Calculated properties

- FeCoAlSi (space group F-43m): r²SCAN Fe 3d PDOS at EF (states/eV/Fe atom) 0.38, Co 3d PDOS at EF (states/eV/Co atom) 0.27, Al 3p PDOS at EF (states/eV/Al atom) 0.054, Si 3p PDOS at EF (states/eV/Si atom) 0.064
- C14H14MoO6 (space group P-1): r²SCAN+rVV10 n-type DOS effective mass 13 m₀, effective density of states at the conduction band edge at 300 K 1.2e+21 cm⁻³, spacing of the two lowest CBs 0.00 eV, mh* 47 m₀, effective hole mass for density of states calculations 16 m₀, effective density of states in the valence band at 300 K 1.6e+21 cm⁻³
- Mn2Se3S (space group P-3m1): r²SCAN+rVV10 Se magnetic moment -0.16 Bohr magnetons, S magnetic moment -0.14 Bohr magnetons
- Zr6NiAs2 (space group P-62m): r²SCAN abs(CQ) for As 3.33 MHz, highest As NQR frequency 1.66 MHz
- PdS2 (space group C2/m): r²SCAN+rVV10 bulk modulus B 48 GPa
- CaPdPtIn2 (space group P4/nmm): r²SCAN n(In 5p) per atom summed over filled states 2.2, mean energy of the filled indium 5p states measured from the Fermi level -3.05 eV
- Cu2MnSnSe3S (space group Cm): r²SCAN elastic modulus c11 101 GPa, elastic modulus c12 34.4 GPa, elastic modulus c13 53.5 GPa, elastic modulus c22 104 GPa, elastic modulus c23 52.7 GPa, elastic modulus c33 82.8 GPa
- Cs3Ca2I2Br5 (space group I4/mmm): r²SCAN+rVV10 shifted to the HSE06 gap refractive index n (λ → ∞) 1.76, optical permittivity ε_opt 3.08, refractive index at 589 nm 1.79, optical birefringence (λ → ∞) 0.014, birefringence (λ = 589 nm) 0.016, Abbe coefficient 31
- Cs2Pt (space group P63/mmc): r²SCAN K/μ 2.60, longitudinal elastic wave velocity (vl) 1.95 km s⁻¹, transverse wave speed cT 0.98 km s⁻¹, mean sound speed 1.10 km s⁻¹, T_Debye 97 K, κph,min 0.19 W/(m·K)
- Ra(NH3)2(BH4)2 (space group Pnc2): r²SCAN+rVV10 shifted to the HSE06 gap direct-transition absorption onset at α = 1 × 10⁴ cm⁻¹ 6.94 eV, theoretical absorption onset relative to the band gap 0.05 eV, direct-transition absorption onset at α = 10 × 10⁴ cm⁻¹ 7.83 eV, direct optical absorption coefficient α at λ = 589 nm 0.00 per μm, photovoltaic efficiency limit of a 0.5 μm film from direct optical transitions 0.0 %
- CoRh2Ir8 (space group C2/m): r²SCAN NN Ir–Ir separation 2.66 Å, nearest-neighbour bond length d(Co–Ir) 2.68 Å, nearest-neighbour bond length d(Rh–Ir) 2.69 Å
- Hf4FeCo (space group I422): r²SCAN n(Hf 5d) per atom summed over filled states 3.1, mean energy of the filled hafnium 5d states measured from the Fermi level -1.86 eV, n(Fe 3d) per atom summed over filled states 6.9, mean energy of the filled iron 3d states measured from the Fermi level -1.74 eV, n(Co 3d) per atom summed over filled states 7.8, mean energy of the filled cobalt 3d states measured from the Fermi level -2.06 eV